With HSE06 hybrid DFT, we obtain for Mg on Li's site in Li2PdO2 (Immm) (remark: further charges may be stable) an ε(+/0) − E_v of 2.31 eV and an E_c − ε(+/0) of 0.89 eV. Calculations on H in an interstitial position (H_i) in BaMgO2 (P4/nmm) with r²SCAN with HSE06 band edges yield an ε(+/−) − E_v of 3.10 eV and an E_c − ε(+/−) of 1.08 eV. With r²SCAN+rVV10 with HSE06 band edges, we obtain for substitutional Sr on the Ag site (SrAg) in Ag2CdSnSeS3 (Cm) an ε(+/0) − E_v of 1.11 eV and an E_c − ε(+/0) of 0.02 eV. With r²SCAN with HSE06 band edges, we obtain for In on Ti's site in In2TiO5 (Pnma) an ε(0/−) − E_v of 1.06 eV and an E_c − ε(0/−) of 2.63 eV.